Simulation summary

amorphous 1:3:6 indium-gallium-zinc oxide, O atom (bonded to 1 In, 1 Ga and 2 Zn; 3.26 Å from the defect) at an O vacancy (charge 0; the missing O was bonded to 1 In, 1 Ga and 2 Zn; nearest metals Ga at 1.7 Å, Zn at 1.7 Å, Zn at 1.9 Å, In at 2.8 Å and Ga at 3.5 Å) by LAK on r2SCAN geometries (remark: such values missed their lab check; a learned potential made the glass) -> ¹⁷O quadrupole coupling C_Q (eQV_zz/h) -2.16 MHz
hydrogen-containing amorphous carbon (36 at.% H, cell formula C96H54), one CO2 molecule, at one cell's lowest site, centred 2.8 Å from the nearest atom of the undisturbed glass, closest contact O to H 2.45 Å by PBE0-D3(BJ) on r2SCAN+rVV10 geometries (remark: not checked against measurements; the glass is a bond-switching model; for the intact gas, which may also react with the glass) -> energy of solution from the gas phase (negative if energetically favourable) -0.42 eV
alpha-Al2O3, rhodium at an interstitial site (Rh(i)), net spin 0 μB at charge +3 and 1 μB at charge +2, in a metastable form at charge +3 by DFT-HSE06 -> (+3/+2) triple donor level above the valence band 3.25 eV, (+3/+2) triple donor level below the conduction band 4.87 eV
O2 adsorbed on Ir(211) by rev-vdW-DF2 (remark: this method missed its lab check on binding energies) -> harmonic Gibbs free energy of adsorption at 10 Pa and 200 °C -1.35 eV, harmonic Gibbs free energy of adsorption at 10 Pa and 300 °C -1.11 eV, harmonic Gibbs free energy of adsorption at 10 Pa and 400 °C -0.86 eV
reduced-density amorphous InGaZnO4 (ρ = 4.75 g cm⁻³), O atom (bonded to 1 Ga and 2 Zn; 3.82 Å from the defect) at interstitial H (charge -1; as a hydroxyl; nearest metals Ga at 2.3 Å, Zn at 2.4 Å, In at 2.6 Å, Zn at 2.9 Å and In at 3.0 Å) by LAK on r2SCAN geometries (remark: such values missed their lab check; a learned potential made the glass; metals trap two of the electrons, and in HSE06 such forms are almost never as stable as charge +1) -> ¹⁷O quadrupole coupling C_Q (eQV_zz/h) 4.41 MHz
the Wulff shape of antipolar orthorhombic (Pbca) HfO2, long axis a, with water at a chemical potential of -1.5 eV from a free molecule's energy at 0 K, built from the faces (001), (010), (011), (100), (201), (210), (211) by r2SCAN+rVV10 (remark: not checked against measurements) -> area share of the (211) faces 63 %, area share of the (100) faces 9 %, area share of the (001) faces 5 %, area share of the (010) faces 13 %, area share of the (011) faces 10 %, area share of the (201) faces 0.0 %
arsenic replacing one silicon atom in the topmost atomic plane of the cobalt/silicon-terminated (100) surface of CoSi by BEEF-vdW on rescaled rev-vdW-DF2 geometries (remark: the same calculation in rev-vdW-DF2 missed its lab check on pure metals) -> energy of the impurity at this site relative to the same kind of site 4.4 Å deep (negative means more stable here) -1.57 eV
Al(CH3CH(CH2)CH3)(CH3O) on the Al-terminated Al3Ta(110) surface by rev-vdW-DF2 -> carbon–oxygen bond length in the adsorbate 1.44 angstrom
amorphous phase of Sc2O3, one H2O molecule, at one cell's lowest site, centred 2.3 Å from the nearest atom of the undisturbed glass, closest contact H to O 1.46 Å by PBE0-D3(BJ) on r2SCAN+rVV10 geometries (remark: not checked against measurements; a learned potential made the glass; for the intact gas, which may also react with the glass) -> energy of solution from the gas phase (negative if energetically favourable) -0.70 eV
rs-GaN with 4.17 cation% Zn and 2.08 cation% Nb, stress-free, one quasi-random Ga45Zn2NbN48 cell by DFT-PBEsol (remark: the same calculation in r2SCAN+rVV10 missed its lab check) -> total energy difference with respect to the wurtzite phase 802.4 meV per formula unit
gas-phase reaction AsH2(iPr) → AsH + C3H8 by transition-state theory on ωB97M(2)//ωB97M-V (remark: not checked against measurements; the products need a change of spin) -> common logarithm of the unimolecular rate coefficient in the high-pressure limit (s⁻¹), 200 °C -9.4, common logarithm of the unimolecular rate coefficient in the high-pressure limit (s⁻¹), 300 °C -5.5, common logarithm of the unimolecular rate coefficient in the high-pressure limit (s⁻¹), 400 °C -2.7
hydroxylated m-ZrO2(-111), OH_br density = 4.5 nm⁻² (br = bridging), reaction O-Zr(C5H5)(NMe2)2* + H2O → O-Zr(C5H5)(NMe2)(OH)* + HNMe2 (co-reactant's ligand exchange; following O-H* + ZrCp(NMe2)3 → O-Zr(C5H5)(NMe2)2* + HNMe2; the grafted Zr is bonded to two O of the surface), 1.33 nm² cell by r2SCAN+rVV10 -> Bader charge of the reacting N atom at the transition state -1.23 e, Bader charge of the reacting O atom at the transition state -1.27 e, Bader charge of the reacting H atom at the transition state 0.57 e
beta-Ga2O3 in C2/m, Al on Ga's site next to interstitial Ga, charge +3, on the Ga site with 4 O at 1.84 to 1.87 Å by DFT-r2SCAN (remark: such values missed their lab check, which had only other elements) -> initial-state ΔBE(Ga 2p) vs. defect-free crystal (single atom at r = 1.5 Å from defect center) 1.91 eV, initial-state ΔBE(Ga 2p) vs. defect-free crystal (single atom at r = 3.0 Å from defect center) 0.77 eV, initial-state ΔBE(Ga 2p) vs. defect-free crystal (single atom at r = 3.5 Å from defect center) 1.98 eV, Ga 2p ΔBE (initial state, defective minus perfect crystal, 2-atom average at 3.6 Å from the defect center) 0.81 eV, initial-state ΔBE(Ga 2p) vs. defect-free crystal (single atom at r = 3.9 Å from defect center) 1.56 eV
breaking of the Si-N bond by OH⁻(aq) in SiN_x modeled as the cluster Si(NHSiH3)(OH)2-NHSiH3, 3 further explicit waters, etchant at 1 mol/L, associative path by r2SCAN-D4/SMD//B3LYP-D4 (remark: this method missed its lab check; ωB97M-V's Si-N barriers are far below those from measured etch rates) -> effective activation Gibbs energy at 25 °C (maximum rise above the lowest preceding minimum, reactants included) 64.8 kJ/mol, log10(k_Eyring/s⁻¹) per bond at 25 °C with 1 mol/L etchant 1.4
gas-phase dissociative electron attachment e⁻ + ZnEt(NHMe) → ZnEt + NHMe⁻ by PBE0-D3(BJ)//ωB97X-D3(BJ) (remark: not checked against measurements) -> reaction threshold energy from thermochemistry at 0 K 2.75 eV
0.5 ML O(3-fold hollow)/Mo(110)-(2×1), surface Mo atom (bonded to O and 10 Mo, and to F of the adsorbate; 1.2 Å below the adsorbate-free surface's top heavy atom; one of 2 alike) beside reacted SiF4 (split into F3Si (on O) and F (on Mo)), coverage 0.89 per nm² by RPBE ΔSCF on r2SCAN+rVV10 geometries (remark: its lab check passed, but had no case like this; other products may be lower) -> Mo 3d5/2 core-level binding energy relative to E_F (calibrated against one experimental peak) 228.04 eV, Mo 3d5/2 BE shift from the substrate signal 0.14 eV
ionizing electron–Ir(SiH3)(CO)4 collision producing Ir(CO)4 + SiH3⁺ + 2e in the gas phase by B2GP-PLYP-D3(BJ)//ωB97X-D3(BJ) (remark: not checked against measurements) -> reaction threshold energy from thermochemistry at 0 K 11.12 eV
β-Si3N4(0001) surface terminated with 6.0 OH nm⁻² and 6.0 NH nm⁻², full inhibitor layer of butanal (bound by butanal + H* → C4H9O*), 1.50 nm² cell, 6.0 molecules per nm² by ωB97M-V//r2SCAN+rVV10 (remark: r2SCAN+rVV10 missed its lab check on layers' densities and losses; the slab has a lower form; this layer may not form) -> layer-averaged reaction energy per molecule -0.81 eV, ΔE for re-adding the most weakly bound molecule to the layer -0.64 eV
vacancy-compensated, anion-doped Pca2₁ ZrO2 with N on 3.12% of anion sites and 1.56% of O sites empty, (001) film at 0% biaxial strain, Zr32O61N2 cell by r2SCAN+rVV10 -> density 5.984 g/cm3, effective polar-mode frequency 308 cm-1
pristine Ru(0001), (cyclopentadienyl)tris(dimethylamido)hafnium adsorbed on a full inhibitor layer of 2,2,6,6-tetramethyl-3,5-heptanedione (enol) (bound by Hthd → C11H19O2* + ½ H2; 1.9 per nm²), 1.57 nm² cell, gas at 10 Pa by transition-state theory on r2SCAN+rVV10 (remark: not checked against measurements; with estimated vibrations) -> log10 of the fractional coverage of physisorbed or chemisorbed intact molecules in equilibrium with the gas at 250 °C, not counting reactions -9.4
Si2ON2 in Cmc21, Pd on Si's site by DFT-HSE06 -> Pd–N nearest-neighbour bond length for charge -2 1.95 angstrom, palladium displacement from the lattice site in the -2 charge state 0.55 angstrom, Pd–O nearest-neighbour bond length for charge -3 2.02 angstrom, palladium displacement from the lattice site in the -3 charge state 0.72 angstrom, Pd–O nearest-neighbour bond length for charge -4 2.06 angstrom, palladium displacement from the lattice site in the -4 charge state 0.83 angstrom
zincite (ZnO), erbium atom occupying a zinc lattice site (ErZn), charge +1, no free-carrier scattering, 1e20 defects/cm³ by r2SCAN + T-matrix and Boltzmann transport (remark: this method missed its lab check on dopants that give free carriers; the defect's scattering is probably a little low; the longest shear waves are probably too slow) -> defect contribution to the mean phonon scattering rate at 0.5 THz 0.80 ns⁻¹, defect contribution to the mean phonon scattering rate at 1 THz 24 ns⁻¹
amorphous Ga-Zn mixed oxide with a molar Ga-to-Zn ratio of 1:1, O atom (neighbours Ga at 1.78 Å (which has 4 O), Ga at 1.82 Å (3 O); 3.84 Å from the defect) at an O vacancy holding one H (charge -1; as H on metal; the missing O was bonded to 2 Ga and 2 Zn; nearest metals Zn at 1.9 Å, Ga at 2.1 Å, Ga at 2.1 Å, Zn at 2.2 Å and Zn at 3.2 Å) by DFT-r2SCAN (remark: such values missed their lab check; a learned potential made the glass; metals trap two of the electrons, and in HSE06 such forms are almost never as stable as charge +1) -> ¹⁷O quadrupole coupling C_Q (eQV_zz/h) 4.61 MHz, asymmetry parameter of the nuclear quadrupole interaction 0.53
the gas-phase reaction SiEt(NMe2)3 → SiH(NMe2)3 + C2H4 by ωB97M(2)//PBE0-D3(BJ) (remark: not checked against measurements) -> 298 K reaction enthalpy 128.4 kJ/mol